compound & space group & system & theory & result \\
\hline
211 MAX phase AlCV$_2$ (11-20) & - & 7.2 Å slab & PBEsol & workfunction 3.9 eV \\
BiGaInSb & R3m, #160 & - & PBE+D3 & density of electronic states g(E) within roughly 0.4 eV on either side of the Fermi level 0.117 states/eV per atom \\